Calculated properties

PbSnSSe (R3m) by PET-OMAD-S (machine-learned potential) → formation energy -0.49 eV per atom